Calculated properties

V4InC2As (P-6m2); r²SCAN; formation energy -0.56 eV/atom
MgPt4Ag (F-43m); GGA-PBEsol; density 14.99 g/cm³; mean distance to the nearest neighbour 2.764 Å; lattice constant a 7.394 Å; mean distance from the Mg site to its 16 nearest neighbours 3.100 Å
Co4Al3Si (P4/mmm); GGA-PBEsol; orbital moment of the most magnetic element 0.007 μB; Poisson's ratio (Hill average) 0.274; longitudinal speed of sound in a polycrystal 7.292 km/s; transverse speed of sound in a polycrystal 4.072 km/s; elastic Debye temperature 606.1 K
PdCu4 (C2/m); r²SCAN; mean distance from the Cu site to its 12 nearest neighbours 2.584 Å
C4H8N10O8 (P-1); rVV10; lowest optical phonon at the zone centre (negative if imaginary) 49.67 cm⁻¹
HfPdAgAl (P42/mmc); GGA-PBEsol; volume 16.7 Å³/atom
Mo2TiSe3Te3 (P3m1), on the lattice of Zr2TiSe3Te3; rev-vdW-DF2; reflectance at 589 nm 35.08 %; refractive index at 589 nm 2.683; refractive index at 193 nm 1.570; extinction coefficient at 193 nm 1.588
NiAgCu6 (Pmm2); PBEsol+DMFT; largest lasting moment of a d shell in the paramagnet 0.176 μB; largest instantaneous moment of a d shell 0.981 μB; mass enhancement of the quasiparticles 1.311
Hf2Ni4ZnGa (P-31m); PET-OMat-S (machine-learned potential); transverse speed of sound in a polycrystal 2.406 km/s; elastic Debye temperature 330.4 K
H2InCl5 (P1); RS-DDH; computed band gap 6.98 eV
CaMgPd2Si2 (P-3m1), +1% uniaxial strain along [11-20], other dimensions held; SCAN+rVV10; density of states within about 0.2 eV of the Fermi level 0.380 states/eV per atom
palladium(II) selenide (R-3m); DFT-LDA; density of states within about 0.2 eV of the Fermi level 0.539 states/eV per atom; mean Fermi velocity 6.865 10⁵ m/s
CsMg4SbP2 (P4/mmm); r2SCAN+D3(BJ); computed band gap 1.40 eV
K3NaAg2SbBi (P1); PET-OMat-S (machine-learned potential); volume 34.3 Å³/atom
NiCo5Ge3 (P63/mcm); PBEsol+DMFT; largest lasting moment of a d shell in the paramagnet 0.373 μB; largest instantaneous moment of a d shell 1.457 μB; mass enhancement of the quasiparticles 1.611
LaIn2BiTe4 (P2/m); rev-vdW-DF2 (remark: doubtful: it includes the strain energy of another functional's geometry); formation energy -0.64 eV/atom